DFT results

Formula & Symmetry & Case & Method & Remark & Result \\
\hline
tetragonal BaCa2OP2Sr & I4mm & - & MS2 & - & ΔHf -1.80 eV atom⁻¹ \\
monoclinic BaIn2Se3Te & C2 & under biaxial strain of -2% in the (100) plane & r2SCAN meta-GGA & without LO-TO splitting & ω_max(Γ) 232 cm^-1 \\
monoclinic Ag2B2SSeTe2 & C2 & - & r2SCAN meta-GGA & - & volume 20.7 Å³ per atom \\
monoclinic In2N6Sc3Y & P2/m & - & r2SCAN meta-GGA & - & Debye temperature from elastic constants 645.3 K \\
orthorhombic C5Si4Sn & Imm2 & - & PET-OMAD-S (machine-learned potential) & - & bulk modulus K 193 GPa \\
tetragonal AgAl2AsSe2 & I-4m2 & - & r²SCAN+SOC & - & volume 24.1 Å³ per atom \\
monoclinic Bi5Se12Ti2 & C2/m & - & rVV10 & doubtful: it includes the strain energy of another functional's geometry & ΔHf -0.48 eV atom⁻¹ \\
tetragonal CuH2Hf2 & I4/mmm & - & DFT (PBEsol) & without LO-TO splitting & ω_max(Γ) 1210 cm^-1 \\